At the MACE-MPA-0 (machine-learned potential) level, Au1 Mg1 Y2 (P4/mmm) shows an isotropic shear modulus μ (Hill approximation) of 24.57 GPa, an E_VRH of 63.78 GPa, a C11 of 87.41 GPa, a C12 of 47.33 GPa, a C13 of 42.38 GPa and a C33 of 54.37 GPa.
According to rev-vdW-DF2, I2 Se1 Sr2 (C2/m) has an isotropic shear modulus μ (Hill approximation) of 9.76 GPa, an E_VRH of 24.77 GPa and a Poisson's ratio (Voigt–Reuss–Hill average) of 0.270.
At the MACE-MPA-0 (machine-learned potential) level, LaSbO4 (I41/a) shows an isotropic shear modulus μ (Hill approximation) of 25.93 GPa, an E_VRH of 72.40 GPa, a C11 of 185.5 GPa, a C12 of 113.2 GPa, a C13 of 75.94 GPa and a C33 of 157.7 GPa.
At the r²SCAN level, Ca2 Ge1 Te3 (Immm) shows an isotropic shear modulus μ (Hill approximation) of 27.96 GPa, an E_VRH of 68.93 GPa, a Poisson's ratio (Voigt–Reuss–Hill average) of 0.233, a longitudinal sound velocity vl (polycrystalline) of 4.085 km s⁻¹, a polycrystalline shear wave velocity of 2.412 km s⁻¹ and a θD^el of 253.7 K.
According to PET-OMAD-S (machine-learned potential), Ir2CuZn3 (P2/m) has an isotropic shear modulus μ (Hill approximation) of 67.30 GPa, an E_VRH of 180.3 GPa, a Poisson's ratio (Voigt–Reuss–Hill average) of 0.340, a longitudinal sound velocity vl (polycrystalline) of 4.509 km s⁻¹, a polycrystalline shear wave velocity of 2.223 km s⁻¹ and a θD^el of 315.3 K.
According to MACE-MPA-0 (machine-learned potential), Ba1 Fe2 O9 Sn1 Sr2 (P-3m1) has an isotropic shear modulus μ (Hill approximation) of 68.63 GPa, an E_VRH of 174.6 GPa, a C11 of 224.3 GPa, a C12 of 87.30 GPa, a C13 of 74.10 GPa and a C33 of 228.4 GPa.
At the SevenNet-l3i5 (machine-learned potential) level, Al1 In1 Sc4 Si4 (P4/m) shows an isotropic shear modulus μ (Hill approximation) of 40.36 GPa, an E_VRH of 105.3 GPa, a maximum zone-centre phonon frequency ω_max of the modelled cell of 401.0 cm^-1, a mixing energy relative to Sc2AlSi2 and Sc2InSi2 in the P4/mbm structure of 2.269 meV/atom, a Poisson's ratio (Voigt–Reuss–Hill average) of 0.304 and a longitudinal sound velocity vl (polycrystalline) of 6.008 km s⁻¹.
At the PET-OMAD-S (machine-learned potential) level, Al2 Ca4 N1 (I41/amd) shows an isotropic shear modulus μ (Hill approximation) of 36.02 GPa, an E_VRH of 86.16 GPa, a C11 of 98.43 GPa, a C12 of 24.26 GPa, a C13 of 27.39 GPa and a C33 of 73.14 GPa.
According to EAM (force field), Al1 Ni2 (Pnma) has an isotropic shear modulus μ (Hill approximation) of 30.71 GPa, an E_VRH of 81.66 GPa, a Poisson's ratio (Voigt–Reuss–Hill average) of 0.330, a longitudinal sound velocity vl (polycrystalline) of 4.368 km s⁻¹, a polycrystalline shear wave velocity of 2.202 km s⁻¹ and a θD^el of 315.8 K.
According to PET-OMat-S (machine-learned potential), Ge2 Ni1 Ta2 Zr4 (Amm2) has an isotropic shear modulus μ (Hill approximation) of 68.01 GPa, an E_VRH of 175.6 GPa, a maximum zone-centre phonon frequency ω_max of the modelled cell of 250.4 cm^-1, a mixing energy relative to Zr6NiGe2 and Ta6NiGe2 in the P-62m structure of 74.63 meV/atom, a Poisson's ratio (Voigt–Reuss–Hill average) of 0.291 and a longitudinal sound velocity vl (polycrystalline) of 4.998 km s⁻¹.
According to MACE-MPA-0 (machine-learned potential), Cd3 Mg1 Se4 Te2 Zn2 (Cm) has an isotropic shear modulus μ (Hill approximation) of 16.00 GPa, an E_VRH of 42.55 GPa, a maximum zone-centre phonon frequency ω_max of the modelled cell of 248.1 cm^-1, a mixing energy relative to MgCd3Zn2Se6 and MgCd3Zn2Te6 in the Cm structure of 14.08 meV/atom, a Poisson's ratio (Voigt–Reuss–Hill average) of 0.330 and a longitudinal sound velocity vl (polycrystalline) of 3.559 km s⁻¹.
According to EAM (force field), Co1 Mo1 Ta1 Ti1 (F-43m) has an isotropic shear modulus μ (Hill approximation) of 49.48 GPa, an E_VRH of 134.7 GPa, a C11 of 190.6 GPa, a C12 of 147.2 GPa, a C44 of 85.03 GPa and a Poisson's ratio (Voigt–Reuss–Hill average) of 0.361.
At the EAM (force field) level, Ni7 Ta6 (R-3m) shows an isotropic shear modulus μ (Hill approximation) of 51.98 GPa, an E_VRH of 140.9 GPa, a C11 of 249.7 GPa, a C12 of 132.0 GPa, a C13 of 104.5 GPa and a C33 of 284.0 GPa.
According to MACE-MPA-0 (machine-learned potential), Al1 Mn1 Pt1 Ti1 (F-43m) has an isotropic shear modulus μ (Hill approximation) of 67.06 GPa, an E_VRH of 175.7 GPa, a C11 of 198.3 GPa, a C12 of 132.4 GPa, a C44 of 107.6 GPa and a Poisson's ratio (Voigt–Reuss–Hill average) of 0.310.
According to PET-MAD-S 1.6 (machine-learned potential), LaScPd10Ge4 (C2/m) has an isotropic shear modulus μ (Hill approximation) of 41.40 GPa, an E_VRH of 112.4 GPa, a maximum zone-centre phonon frequency ω_max of the modelled cell of 264.6 cm^-1, a mixing energy relative to ScPd5Ge2 and LaPd5Ge2 in the Immm structure of 3.676 meV/atom, a Poisson's ratio (Voigt–Reuss–Hill average) of 0.357 and a longitudinal sound velocity vl (polycrystalline) of 4.474 km s⁻¹.
According to EAM (force field), Ti4Mo (P21/m) (remark: doubtful: it relaxed to a cell whose proportions differ from the given one's by over 8%) has an isotropic shear modulus μ (Hill approximation) of 47.31 GPa, an E_VRH of 126.4 GPa, a Poisson's ratio (Voigt–Reuss–Hill average) of 0.336, a longitudinal sound velocity vl (polycrystalline) of 5.891 km s⁻¹, a polycrystalline shear wave velocity of 2.927 km s⁻¹ and a θD^el of 378.2 K. As measured, Ti0.8Mo0.2 (alloy, bcc (β), Im-3m) has a Debye temperature of 305 K (calorimetric, low-temperature specific heat).
At the PET-OMat-S (machine-learned potential) level, In5GeSe3S (Cm) shows an isotropic shear modulus μ (Hill approximation) of 20.24 GPa, an E_VRH of 52.07 GPa, a maximum zone-centre phonon frequency ω_max of the modelled cell of 183.0 cm^-1, a Poisson's ratio (Voigt–Reuss–Hill average) of 0.286, a longitudinal sound velocity vl (polycrystalline) of 3.326 km s⁻¹ and a polycrystalline shear wave velocity of 1.820 km s⁻¹.
According to PBEsol, Co4 Ge1 Si3 V4 (P-43m) has an isotropic shear modulus μ (Hill approximation) of 108.1 GPa, an E_VRH of 276.1 GPa, a maximum zone-centre phonon frequency ω_max of the modelled cell of 405.1 cm^-1, a mixing energy relative to VCoSi and VCoGe in the F-43m structure of 0.513 meV/atom, a Poisson's ratio (Voigt–Reuss–Hill average) of 0.277 and a longitudinal sound velocity vl (polycrystalline) of 7.428 km s⁻¹.
At the SevenNet-l3i5 (machine-learned potential) level, Pt2 S1 Se1 (P4/mmm) shows an isotropic shear modulus μ (Hill approximation) of 30.59 GPa, an E_VRH of 85.42 GPa, a mixing energy relative to PtS and PtSe in the Fm-3m structure of 12.49 meV/atom, a Poisson's ratio (Voigt–Reuss–Hill average) of 0.397, a longitudinal sound velocity vl (polycrystalline) of 3.885 km s⁻¹ and a polycrystalline shear wave velocity of 1.609 km s⁻¹.
According to PBEsol, Hf6 In2 S1 (Fm-3m) has an isotropic shear modulus μ (Hill approximation) of 51.28 GPa, an E_VRH of 134.3 GPa, a C11 of 176.4 GPa, a C12 of 88.06 GPa, a C44 of 56.65 GPa and a Poisson's ratio (Voigt–Reuss–Hill average) of 0.309.
At the SevenNet-0 (machine-learned potential) level, Be4Fe3RuSi4 (Imm2) shows an isotropic shear modulus μ (Hill approximation) of 67.93 GPa, an E_VRH of 182.8 GPa, a maximum zone-centre phonon frequency ω_max of the modelled cell of 510.2 cm^-1, a mixing energy relative to BeRuSi and BeFeSi in the I4mm structure of 51.14 meV/atom, a Poisson's ratio (Voigt–Reuss–Hill average) of 0.346 and a longitudinal sound velocity vl (polycrystalline) of 7.163 km s⁻¹.
At the PET-OMat-S+D3(BJ) (machine-learned potential) level, Hf3 S8 Ti1 (R-3m) shows an isotropic shear modulus μ (Hill approximation) of 21.26 GPa, an E_VRH of 54.24 GPa, a C11 of 139.1 GPa, a C12 of 34.56 GPa, a C13 of 11.80 GPa and a C33 of 40.01 GPa.
According to r²SCAN, Cd2 Hg2 S3 Se1 (Pm) has an isotropic shear modulus μ (Hill approximation) of 15.37 GPa, an E_VRH of 42.34 GPa, a Poisson's ratio (Voigt–Reuss–Hill average) of 0.377, a longitudinal sound velocity vl (polycrystalline) of 3.530 km s⁻¹, a polycrystalline shear wave velocity of 1.569 km s⁻¹ and a θD^el of 176.5 K.
According to PET-OMat-S (machine-learned potential), Ir1 Pt12 Rh2 (I4/m) has an isotropic shear modulus μ (Hill approximation) of 62.07 GPa, an E_VRH of 171.4 GPa, a C11 of 310.4 GPa, a C12 of 196.4 GPa, a C13 of 211.3 GPa and a C33 of 295.9 GPa.